First-principles data

| crystal | symmetry | case | observed | method | remark | computed bandgap energy [eV] |
|---|---|---|---|---|---|---|
| InSiO₃ | P3̄1m | (112̄0) surface plane, 9.5 Å film | - | LDA | - | 2.27 |
| SbTeCl | P3m1 | 2D sheet, 3 layers | - | HISS+SOC | - | 0.00 |
| ScCo₂ | P6₃/mmc | (101̄0) surface plane, 4.1 Å film | bulk ScCo2 (MgCu2 type, Fd-3m): band gap = 0 eV (a metal, no gap) | r2SCAN | - | 0.00 |
| BaSr3O8 | Immm | - | - | DD-r2SCANH | - | 6.03 |
| V3SiC | Cmcm | (110) surface, 8.6 Å film | - | HISS | - | 0.00 |
| HgPo | P3₁21 | (101̄0) surface plane, 9.3 Å film | - | HSE06 | - | 0.00 |
| CaIrIn2 | Cmcm | - | - | PBEsol | - | 0.00 |
| β-Ge₃N₄ | P6₃/m | (101̄0) surface plane, 13.9 Å film | - | HSE06 | - | 2.69 |
| Hf₃S₄Se₂ | P31m | 2D sheet, 1 layer | - | HSEsol | - | 1.65 |
| NaLi₃C₄N₄ | Pm | - | - | r2SCAN | doubtful: the cell isn't fully relaxed | 6.15 |
| RbSb | P2₁2₁2₁ | - | band gap = 0.88 eV | PBEsol | - | 0.57 |
| Zn₃SSe₂ | Cc | (010) surface plane, 17.6 Å film | - | HISS | - | 3.27 |
| MgYPt₂Si₂ | P3̄m1 | (112̄0) surface plane, 6.3 Å film | - | r2SCAN+SOC | - | 0.00 |
| ZnPS₃ | P1̄ | 2D sheet, 1 layer | bulk ZnPS3 (C2/m): optical gap = 3.4 eV | HSE06+D3 | - | 4.32 |
| InAl3As4 | P3m1 | (11-20) surface, 8.2 Å film | - | HSE06 | - | 2.31 |
| B5P2AsBi2 | P1 | - | - | HSE03 | - | 1.13 |
| LiTiSi₂O₆ pyroxene | - | (110) surface plane, 12.6 Å film | - | HSE06 | - | 2.72 |
| AgCu₉ | Pmmm | (110) surface plane, 8.3 Å film | - | WC | - | 0.00 |
| Y₆RuSb₂ | P6̄2m | (101̄0) surface plane, 21.1 Å film | - | HSE12s | - | 0.00 |
| TiRuRhIn | F4̄3m | (110) surface plane, 4.4 Å film | - | HSE06 | - | 0.00 |
| Hf₂Ga₂Al | Fdd2 | - | - | HSE06 | - | 0.00 |
| MnAlSi | P4/nmm | (001) surface plane, 5.7 Å film | - | LDA | - | 0.00 |
| CsRbHOCl | Cm | (010) surface, 8.6 Å film | - | r2SCAN | - | 3.45 |
| tolbachite (CuCl₂) | - | 2D sheet, 1 layer | - | r2SCAN+D3(BJ) | - | 0.81 |
| Mg₂Cd₃S₅ | I4̄m2 | - | - | HSE12s | - | 2.96 |
| PbVAsO₆ | P312 | (112̄0) surface plane, 7.5 Å film | - | HISS+SOC | - | 3.68 |
| Hf₂PtSe₃Te₃ | Cm | 2D sheet, 1 layer | - | LDA | doubtful: the cells may differ in a second way, such as a distortion that only some of them made, so their differences needn't come from the stated change | 0.37 |
| VW | - | (001) film, about 9 Å thick ({110} on the underlying cubic axes), with Hf for the outermost V | - | MS-PBEl | - | 0.00 |
| TiSiC₂ | Pmc2₁ | - | - | HSE06 | - | 1.40 |
| SnGe₃Se₈ | C2 | - | - | HSE06 | - | 2.54 |
| Zr3HfTi2Ge2P | Amm2 | - | - | HSE06 | - | 0.00 |
| ZrPtZn | P6̄2m | - | - | PBEsol | - | 0.00 |